Simulation summary

Within r2SCAN+rVV10, monoclinic La₄PCl₅ (C2/m) is found to have a formation energy of -2.33 eV/atom. Within r2SCAN meta-GGA, monoclinic thallium indium chromium oxide (TlInCr₂O₈) (C2/m) is found to have a formation energy of -1.75 eV/atom. Y2ZnAl3 (Fmmm) was studied in r2SCAN meta-GGA, where its formation energy equals -0.54 eV/atom. Within r2SCAN+rVV10, tetragonal barium rhodium zinc nitride (Ba₂RhZnN) (P4/mmm) is found to have a formation energy of -0.45 eV/atom. Within r2SCAN meta-GGA, triclinic sodium mercury palladium fluoride (Na₂HgPdF₆) (P1) is found to have a formation energy of -2.07 eV/atom. LiEu2H4 (I4/mmm) was studied in r2SCAN meta-GGA, where its formation energy equals -0.56 eV/atom. Within r2SCAN meta-GGA, tetragonal barium palladium tin silicide (BaPdSn₂Si) (I4mm) is found to have a formation energy of -0.59 eV/atom. orthorhombic intermetallic La₂Au₃Zn₅ (Ibam) was studied in r2SCAN meta-GGA, where its formation energy equals -0.56 eV/atom. Within r2SCAN meta-GGA, KMoSbO5 (P21/c) is found to have a formation energy of -1.99 eV/atom. K2HfCl2F4 (C2/m) was studied in r2SCAN meta-GGA, where its formation energy equals -3.21 eV/atom. Within r2SCAN meta-GGA, orthorhombic intermetallic Mg₁₃In₃ (Amm2) is found to have a formation energy of -0.05 eV/atom. hexagonal yttrium cobalt indium silicide (Y₃CoIn₃Si₂) (P6̄2m) was studied in r2SCAN meta-GGA, where its formation energy equals -0.60 eV/atom. rhombohedral silver tin telluride (Ag₄Sn₂Te₅) (R3̄m) was studied in r2SCAN+rVV10, where its formation energy equals -0.09 eV/atom. KVO(AsO4) (Pna21) was studied in r2SCAN+U, where its formation energy equals -2.09 eV/atom. monoclinic intermetallic Sr₂Pd₃Zn₂ (C2/m) was studied in r2SCAN meta-GGA, where its formation energy equals -0.54 eV/atom. Ca2Mg2Cu (Cmc21) was studied in r2SCAN meta-GGA, where its formation energy equals -0.06 eV/atom. orthorhombic intermetallic Pt₆Cu₅Ga (Immm) was studied in r2SCAN meta-GGA, where its formation energy equals -0.29 eV/atom. TlMn3(CO3)4 (R32) was studied in r2SCAN+U, where its formation energy equals -1.68 eV/atom. Within r2SCAN meta-GGA, rhombohedral intermetallic CaGd₂Cu₂Al₇ (R3̄m) is found to have a formation energy of -0.47 eV/atom. Within r2SCAN meta-GGA, tetragonal intermetallic Zr₂Cu₂Ga (P4/mbm) is found to have a formation energy of -0.34 eV/atom. Within r2SCAN+rVV10, monoclinic gold vanadium telluride (AuVTe₄) (P2₁/c) is found to have a formation energy of -0.26 eV/atom. Within r2SCAN+rVV10, cubic francium neptunium selenide (FrNpSe₃) (Pm3̄m) is found to have a formation energy of -1.38 eV/atom. Within r2SCAN+rVV10, tetragonal Y₄PTe₃ (I4/mmm) is found to have a formation energy of -1.63 eV/atom. Within r2SCAN meta-GGA, rhombohedral Rb₂PaB₂O₆ (R3̄m) is found to have a formation energy of -2.82 eV/atom. Within r2SCAN meta-GGA, tetragonal calcium nickel iridium germanide (CaNiIrGe₂) (I4̄m2) is found to have a formation energy of -0.62 eV/atom. Within r2SCAN+rVV10, monoclinic SbTe₃ (C2/m) is found to have a formation energy of 0.03 eV/atom. Within r2SCAN+rVV10, Ra4SeS3 (Cmmm) is found to have a formation energy of -2.27 eV/atom. Experiment gives P4S4 (phase not stated) a formation enthalpy of -170.5 kJ/mol, or -0.2209 eV/atom (298 K). Within r2SCAN+rVV10, PS (P21/c) is found to have a formation energy of -0.18 eV/atom. Within r2SCAN meta-GGA, orthorhombic intermetallic La₁₂Ni₅Al (Immm) is found to have a formation energy of -0.23 eV/atom. orthorhombic potassium uranium niobium oxide (KUNbO₆) (Pnma) was studied in r2SCAN meta-GGA, where its formation energy equals -3.04 eV/atom. Within r2SCAN meta-GGA, Ta3WMn8 (P1) is found to have a formation energy of -0.02 eV/atom. Within r2SCAN meta-GGA, orthorhombic intermetallic CrNiRhPt (Pmmm) is found to have a formation energy of -0.20 eV/atom.